Crystal	Space group	Case	Functional	Remark	Result
CoPd₃Se₆	R3̄	-	hybrid DFT (HSE06)	-	bulk modulus B_0 62 GPa
K₃V₅O₁₄	P31m	P-for-O substitution (P_O) (site 1 of 4), 1 out of 28	DFT (r2SCAN)	-	a-axis lattice constant 8.660 Å; length of lattice vector c 5.289 Å; mean dopant–nearest-neighbour distance 2.189 Å; ΔV_atom/V_atom 4.801 %
Sc₂NbZn (110) surface	P4/mmm	8.7 Å thick layer	hybrid DFT (HSE06)	-	work function Φ 3.80 eV
V₂Fe₃Ge	P6₃/mmc	neutral vanadium vacancy (Vac_V), 36-atom simulation cell	DFT (r2SCAN)	doubtful	mean outward NN displacement Δr around the defect -0.010 Å; maximum change in position of a host atom 0.123 Å
LaNiO6At	P312	neutral O interstitial, 27-atom cell, from the pure elements	r2SCAN+rVV10	doubtful: the cell isn't fully relaxed	formation energy E_f 1.46 eV
TaW4Mo	P-3m1	neutral W vacancy (next to 3 Ta and 5 W), 36-atom cell	DFT (PBEsol)	-	average DOS within approximately ±0.4 eV of the Fermi level 0.488 states/eV per atom
CuAs₇PS₇Br	P2₁/c	Cl-for-Br substitution (Cl_Br), 1 out of 4	DFT-LDA	-	substitution energy -0.19 eV
Ni3Ag3Sn2	R-3m	(11-20) surface, 4.3 Å film	r2SCAN+rVV10	doubtful: it includes the strain energy of another functional's geometry	γ_surf 1.25 J m-2
Cs2KI3	P-3m1	(10-10) surface, 13.6 Å film	r2SCAN+D3(BJ)+SOC	-	electron affinity (EA) 1.90 eV
TaCo₃ (0001) surface	P6₃/mmc	8.2 Å thick layer	PBEsol+DMFT	-	long-time d-shell moment in the paramagnet (maximum over sites) 0.550 μB; largest instantaneous d-electron local moment 1.522 μB; ratio of the quasiparticle effective mass to the band mass 1.731
Ta₃Ti₂V₂C₇	R3̄m	Ge-for-C substitution (Ge_C) (next to 3 Ta and 3 Ti), dopant: Ge, 14.3%	DFT (r2SCAN)	-	a-axis lattice constant 3.075 Å; length of lattice vector c 57.27 Å; doped-site bond distance d_avg, averaged over the 6 nearest neighbours 2.827 Å; ΔV_atom/V_atom 9.102 %
LiNbO2	P63/mmc	Ca substituting for Li, 1 in 8	rMS-RPBEl	-	computed maximum gap around the Fermi energy 1.743 eV; computed highest occupied to lowest unoccupied eigenvalue gap 0.000 eV